elementary step Mo(CO)2* → Mo(CO)* + CO* on Mo(110) at an N precoverage of 10.7 nm⁻², cell cross-section 1.12 nm^2 by harmonic transition-state theory on RPBE//rev-vdW-DF2 (remark: the surface itself rearranges; the layer has a lower arrangement that the search missed; the barrier may be too high, as the path starts above the reactants' lowest state; the layer rearranges into a higher form than its reference, and a lower one may exist) => log10 of the forward rate constant in s⁻¹ at 200 °C -5.3, log10 of the forward rate constant in s⁻¹ at 300 °C -2.2, log10 of the forward rate constant in s⁻¹ at 400 °C 0.0, common logarithm of the rate constant of the back reaction in s⁻¹ per site, at 300 °C and unit coverages -7.1
CH2OH dissociation into CH2 and OH on the Si-terminated (011) surface of MnP-type RhSi (lattice axes b < a < c) by r2SCAN+rVV10//rev-vdW-DF2 (remark: not checked against measurements) => ΔE_r (each adsorbed species calculated separately) -1.32 eV
amorphous InGaZnO4 of low density (5.24 g/cm³), O atom (bonded to 2 In and 1 Ga; to 1 In, 1 Ga and 1 Zn without the defect; 3.81 Å from the defect) at an O vacancy holding two H (charge +2; as one H on metal and a hydroxyl; the missing O was bonded to 2 In and 2 Zn; nearest metals Zn at 1.9 Å, Zn at 2.0 Å, In at 2.3 Å, In at 2.7 Å and Ga at 3.5 Å) by r2SCAN (remark: such values missed their lab check; a learned potential made the glass) => NQCC C_Q for ¹⁷O -2.73 MHz, EFG tensor asymmetry 0.50
OH-terminated α-Al2O3(0001) with 15.3 bridging OH nm⁻², band of the O-H stretch of hydrogen-bonded OH bonded to two Al (2 modes per cell) at the reacting site before the step O-H* + MoOCl4 → O-MoOCl3* + HCl, supercell cross-section 1.4 nm² by PBEsol (remark: not checked against measurements; rough, from few k-points) => sum of the two in-plane components of the infrared intensity per cell 1400 km/mol
Al3Lu [Pm-3m, #221], interstitial chlorine atom by PBEsol (remark: not checked against measurements; a host atom left its site as it relaxed; may not be converged with the cell's size) => formation energy relative to the most stable Cl site in the extreme Al-rich limit, where a native defect has zero formation energy 1.74 eV, formation energy relative to the most stable Cl site in the extreme Lu-rich limit, where a native defect has zero formation energy 1.93 eV, formation energy relative to the most stable Cl site, at the midpoint of the chemical potential range 1.47 eV
gas-phase ion-pair formation e⁻ + 4-CF3C6H4NH2 → C7H6F2N⁺ (SMILES Nc1ccc([C](F)F)cc1) + F⁻ + e⁻, parent molecule: 4-(trifluoromethyl)aniline by ωB97M-V//ωB97X-D3(BJ) (remark: not checked against measurements) => thermodynamic threshold energy at 0 K 7.76 eV
gas-phase dissociation SnH2(OH2)⁻ (in loosely held pieces) → SnH(OH2)⁻ (as loosely held pieces) + H by ωB97M-V//ωB97X-D3(BJ) (remark: not checked against measurements) => ΔE_diss(0 K) 2.69 eV
heavily sulfur-doped InAs (F-43m, 1.1×10²¹ dopant atoms/cm³ on 6.25% of the arsenic sites), neutral dopants in a periodic supercell, lattice constants fixed at the undoped r2SCAN+rVV10 values, without SOC by TASK on r2SCAN geometries (remark: not checked against measurements) => band velocity at the Fermi surface normalized to the undoped band's (corrected for the dopant array's band folding) 0.99, fraction of spectral weight remaining in the unfolded band at the Fermi surface (FS) 91 %, fraction of the band's weight on sulfur at the Fermi surface 4.9 %, projected weight of the undoped band on the atom to be replaced, at the Fermi surface 3.1 %
gaseous Fe(CO)3, name: tricarbonyliron by binary-encounter-Bethe (BEB) theory on Hartree-Fock orbitals with an ωB97M-V threshold (remark: not checked against measurements; Hartree-Fock's electronic state may differ from DFT's) => total electron ionization cross section at 8 eV 0.0829 Å², total electron ionization cross section at 10 eV 0.477 Å², total electron ionization cross section at 12 eV 0.837 Å², total electron ionization cross section at 15 eV 1.35 Å², total electron ionization cross section at 20 eV 2.64 Å², total electron ionization cross section at 30 eV 5.74 Å²
the gas-phase reaction [ScF3]2 → 2 ScF3 by PBE0-D3(BJ) (remark: not checked against measurements) => ΔH_diss(298 K) 231.6 kJ/mol, ΔS_rxn at 298 K and 1 bar 169 J/(mol K)
amorphous HfO2 with 6.7 OH/nm², H2O adsorbed on a full inhibitor layer of bis(dimethylamino)dimethylsilane (bound by SiMe2(NMe2)2 + H* → SiC4H12N* + C2H7N; 1.7 per nm²), simulation cell cross-section 1.19 nm² by r2SCAN+rVV10 (remark: this method missed its lab check on layers' densities and losses; one patch of a glass that a learned potential made) => adsorption energy of the intact molecule, negative when bound -0.62 eV
amorphous SiO2 with 4.1 OH/nm², band of the umbrella of CH3 bonded to C (one mode per cell) at the reacting site after the step O-H* + Si(nPr)(OMe)3 → O-Si(nPr)(OMe)2* + MeOH, supercell cross-section 1.5 nm² by r2SCAN+rVV10 (remark: not checked against measurements; one small patch, and a learned potential made the glass; the product may have lower forms) => IR intensity per cell from the dynamic dipole normal to the surface 1.0 km/mol